Calculations on a hexagonal CuAgLa(11$\bar{2}$0) slab (No. 187) (4.6 Å thick layer) with PBE yield a work function of 3.70 eV.